DFT results

## MoPd5Pt2 (#55)
r²SCAN results
intraband plasma frequency: 3.44 eV
rms electron group velocity at E_F: 2.73 ×10⁵ m/s
figure of merit ρ_0λ: 13.7 ×10⁻¹⁶ Ω m²
minimum plasma frequency: 2.82 eV
ω_p,max: 4.07 eV
product of resistivity and electron mean free path along the most favourable axis: 11.2 ×10⁻¹⁶ Ω m²

## CaNiP2O7 (#2)
r²SCAN+U results
elastic tensor component C45: -11.0 GPa
elastic tensor component C46: -0.6 GPa
elastic tensor component C56: 5.4 GPa